Computed values

Task: estimate the DFT (PBEsol) result for Sc2RuIn intermetallic (#123) (3 GPa).
Answer: lowest Γ-point phonon frequency excluding acoustic modes (imaginary reported as negative) 115.3 cm-1

Task: estimate the hybrid DFT (HSE06) result for Ag3Al intermetallic (#65).
Answer: lowest Γ-point phonon frequency excluding acoustic modes (imaginary reported as negative) 37.98 cm-1